Calculated properties

GdCoNi4 [Cmmm] / PBEsol / average distance from Ni to its 6 nearest neighbors 2.405 angstrom